Calculated properties

Calculations on the titanium selenide Ti2Se3 [R-3c, #167] with r2SCAN+D3(BJ)-ATM yield a density of states within about 0.2 eV of the Fermi energy of 0.633 states/eV per atom.
Calculations on the (10-10) surface of MgPd3Cu2 intermetallic [P-3m1, #164] (14.7 Å film) with r2SCAN-L yield a density of states within about 0.2 eV of the Fermi energy of 0.261 states/eV per atom.
With r²SCAN, we obtain for the (110) surface of Pt3Cu intermetallic [P4/mmm, #123] (3.9 Å film) (remark: doubtful) a density of states within about 0.2 eV of the Fermi energy of 1.605 states/eV per atom.
With r²SCAN, we obtain for the (110) surface of ZrPd2In intermetallic [P4/mmm, #123] (9.6 Å film) a density of states within about 0.2 eV of the Fermi energy of 0.622 states/eV per atom.
Calculations on a (110) slab of MgCu5 intermetallic (about 10 Å thick ({311} on the underlying cubic axes)) with SOGGA yield a density of states within about 0.2 eV of the Fermi energy of 0.349 states/eV per atom.
Calculations on a sheet of HfTaSe [P4/nmm] (3 layers) with r2SCAN+D3(BJ) yield a density of states within about 0.2 eV of the Fermi energy of 0.559 states/eV per atom.
With WC, we obtain for the (110) surface of FeNi2 intermetallic [I4/mmm, #139] (7.0 Å film) a density of states within about 0.2 eV of the Fermi energy of 1.044 states/eV per atom, a spin polarization near EF of -67.64 % and a max. atomic spin moment ms of 3.086 μ_B.
Calculations on the (10-10) surface of calcium vanadium germanide CaVGe3 [P6_3/mmc, #194] (21.3 Å film) with r2SCAN+D3(BJ)-ATM yield a density of states within about 0.2 eV of the Fermi energy of 0.307 states/eV per atom.
With r²SCAN, we obtain for the (110) surface of YScAgZn intermetallic [F-43m, #216] (4.9 Å film) a density of states within about 0.2 eV of the Fermi energy of 0.862 states/eV per atom.
With r²SCAN, we obtain for a (101) slab of copper gallium telluride CuGa2Te4 (about 10 Å thick (on the ordered crystal's own axes), with Se for the outermost Te) a density of states within about 0.2 eV of the Fermi energy of 0.621 states/eV per atom.
With PBEsol, we obtain for the (100) surface of Ti3W4 intermetallic [Fmm2, #42] (7.9 Å film) a density of states within about 0.2 eV of the Fermi energy of 1.174 states/eV per atom.
With r2SCAN+SOC, we obtain for the (110) surface of Nb2VAu intermetallic [P4/mmm, #123] (11.4 Å film) (remark: doubtful) a density of states within about 0.2 eV of the Fermi energy of 0.856 states/eV per atom.
With MS1, we obtain for the (110) surface of titanium sulfide Ti5S4 [I4/m, #87] (6.6 Å film) a density of states within about 0.2 eV of the Fermi energy of 0.448 states/eV per atom.
Calculations on the (010) surface of Mg3LaY2Ir3 intermetallic [Amm2, #38] (12.5 Å film) with PBEsol yield a density of states within about 0.2 eV of the Fermi energy of 0.465 states/eV per atom.
Calculations on the (10-10) surface of Mg3Y3Rh2Zn intermetallic [P-62m, #189] (6.4 Å film) with HSE06 (remark: doubtful) yield a density of states within about 0.2 eV of the Fermi energy of 0.605 states/eV per atom.
Calculations on a (10-11) slab of V7Co6 intermetallic (about 8 Å thick) with BEEF-vdW (remark: doubtful: the cells may be in different spin or electronic states, so their differences needn't come from the stated change) yield a density of states within about 0.2 eV of the Fermi energy of 1.524 states/eV per atom.
Calculations on the (11-20) surface of V4Cr2Mn3 intermetallic [P-3m1, #164] (8.0 Å film) with HSEsol yield a density of states within about 0.2 eV of the Fermi energy of 0.553 states/eV per atom.
Calculations on the (110) surface of Mg4AgGa5 intermetallic [P4/mmm, #123] (4.2 Å film) with r²SCAN (remark: doubtful) yield a density of states within about 0.2 eV of the Fermi energy of 0.347 states/eV per atom.
With HSE06, we obtain for the (10-10) surface of C14 Laves phase ScTc2 [P6_3/mmc, #194] (4.5 Å film) a density of states within about 0.2 eV of the Fermi energy of 0.827 states/eV per atom.
With HSEsol, we obtain for the (001) surface of ScZnSn intermetallic [Pnma, #62] (12.3 Å film) a density of states within about 0.2 eV of the Fermi energy of 0.395 states/eV per atom.
With r²SCAN, we obtain for a (10-10) slab of Mg3La3PdIn2 intermetallic (about 13 Å thick (on the ordered crystal's own axes), with Ga for the outermost In) a density of states within about 0.2 eV of the Fermi energy of 0.942 states/eV per atom.
Calculations on the (001) surface of hafnium chromium nitride Hf3Cr2N5 [I4/mmm, #139] (10.9 Å film) with r²SCAN yield a density of states within about 0.2 eV of the Fermi energy of 0.313 states/eV per atom, a spin polarization near EF of 17.44 % and a max. atomic spin moment ms of 2.893 μ_B.
Calculations on the (11-20) surface of Co2Pd3Ni intermetallic [P3m1, #156] (6.6 Å film) with HSE06 yield a density of states within about 0.2 eV of the Fermi energy of 0.221 states/eV per atom, a spin polarization near EF of 0.20 % and a max. atomic spin moment ms of 2.299 μ_B.
With rMS-RPBEl, we obtain for LaSc2Ga2 [I4/mmm] a density of states within about 0.2 eV of the Fermi energy of 0.778 states/eV per atom.
Calculations on a (10-10) slab of TiV2 intermetallic (about 13 Å thick) with SOGGA yield a density of states within about 0.2 eV of the Fermi energy of 1.661 states/eV per atom.
With rMS-RPBEl, we obtain for the barium zinc antimonide BaZn2Sb2 [P-3m1, #164] a density of states within about 0.2 eV of the Fermi energy of 0.049 states/eV per atom.
With PBEsol, we obtain for Ni2AgSn [Ama2] a density of states within about 0.2 eV of the Fermi energy of 0.647 states/eV per atom.
Calculations on a (101) film of Zr6C2N (about 10 Å thick ({301} on the underlying tetragonal axes), with Ge for the outermost C) with r²SCAN yield a density of states within about 0.2 eV of the Fermi energy of 0.838 states/eV per atom.
With r2SCAN+rVV10, we obtain for the (11-20) surface of silver chromium telluride AgCrTe2 [R-3m, #166] (5.9 Å film) a density of states within about 0.2 eV of the Fermi energy of 0.233 states/eV per atom, a spin polarization near EF of 96.75 % and a max. atomic spin moment ms of 3.557 μ_B.
Calculations on the (110) surface of Ti2Nb2CN3 [P4mm, #99] (10.8 Å film) with r2SCAN+rVV10 yield a density of states within about 0.2 eV of the Fermi energy of 0.393 states/eV per atom.
Calculations on CrRh5 intermetallic [P-62m, #189] with HSE06 yield a density of states within about 0.2 eV of the Fermi energy of 0.835 states/eV per atom.
Calculations on the (100) surface of Nb2Ir2In intermetallic [P4/mbm, #127] (11.5 Å film) with r2SCAN+D3(BJ)-ATM yield a density of states within about 0.2 eV of the Fermi energy of 0.725 states/eV per atom.